At the HSE06 on r2SCAN geometries level, brittle cleavage along a (111) sheet of As solutes occupying Si lattice sites in Si (elemental silicon) in #227 (As areal density 3.9 nm⁻², i.e. 1 per 2 in-plane primitive cells, uncharged cell, interlayer spacing 2.36 Å at the cut) (remark: not checked against measurements; may depend on the slab's thickness; less certain, as the guest may lift the face's reconstruction) shows a segregation energy per As atom from the bulk to the relaxed fracture surface (negative for an embrittler) of -1.91 eV, a relative change in relaxed work of separation with respect to the pure crystal of -39.1 % and an energy per unit cross-sectional area to cleave into two relaxed surfaces of 1.864 J m-2.